formula & symmetry & system & functional & remark & result \\
\hline
B1 lead(II) sulfide & - & manganese dopant on a lead site (MnPb) & DD-RSH-CAM & - & distance between Mn and its nearest neighbor S in the 0 charge state 2.61 angstrom; off-centre displacement of the Mn atom at charge 0 0.11 angstrom \\
stibnite antimony sulfide & No. 62 & manganese dopant on an antimony site (MnSb), on the 4c site with 5 S neighbours at a mean 2.70 Å & r2SCAN+rVV10 & this charge state isn't settled & distance between Mn and its nearest neighbor S in the -3 charge state 2.45 angstrom; off-centre displacement of the Mn atom at charge -3 0.18 angstrom \\